LDA run on ScBi2InO6 (R-3) (remark: doubtful: it includes the strain energy of another functional's geometry) finished: formation energy per atom = -2.1 eV/atom
MACE-MPA-0+D3(BJ) (machine-learned potential) run on cubic perovskite YAlO3 (Pm-3m) finished: formation energy per atom = -3.5 eV/atom; vs expt.: YAlO3 (perovskite, Pnma): formation enthalpy = -1813.4 kJ/mol, or -3.7589 eV/atom (298 K)